* MgTiRuIr (Imm2): DFT (PBEsol) volume 14.3 Å³ per atom
* VZr3N2 (Amm2): WC density of states within about 0.2 eV of the Fermi level 0.570 states/eV per atom
* Ti3MoC2Si2 (Pmm2): HISS theoretical band gap 0.00 eV
* CuAu-ordered In0.5Ga0.5P (P-4m2): MS2 (remark: doubtful: it includes the strain energy of another functional's geometry) formation energy -0.30 eV per atom
* Zn3Au (P63/mmc), at the lattice parameters of PdZn3: DFT (PBEsol) resistivity from phonons at 300 K (in the basal plane) 4.695 μΩ cm, resistivity from phonons at 300 K (along c) 4.720 μΩ cm, electron-phonon coupling constant λ 0.283, electrons' mean free path at 300 K 19.88 nm
* ordered ZrSe0.5S0.5 (Imma): vdW-DF3-opt1 theoretical band gap 0.00 eV
* ordered Ba0.5Sr0.5Mg2Cu2 (Cmmm): PET-OMat-S (machine-learned potential) shear modulus (Hill average) 16.78 GPa, Young's modulus (Hill average) 43.94 GPa, highest zone-centre vibration of the computed cell 242.1 cm⁻¹, energy of mixing from BaMg2Cu2 and SrMg2Cu2 in the I4/mmm structure 2.008 meV/atom, Poisson's ratio (Hill average) 0.309, longitudinal speed of sound in a polycrystal 3.828 km/s
* GaAgC4P2N2 (Cmm2): AM05 mean electronic relative permittivity 2.832, long-wavelength refractive index (mean over directions) 1.683
* AlVTa (Imma): DFT (r2SCAN) volume 15.4 Å³ per atom
* GaAlN2 (P-4m2), at 7.5 GPa: M05 theoretical smallest direct gap 5.366 eV
* ZrS2 (Fd-3m): DFT (r2SCAN) volume 23.9 Å³ per atom
* ordered Hg0.25Cd0.75S0.5Se0.5 (Pmm2): DFT (r2SCAN) mean electron effective mass 0.08 electron masses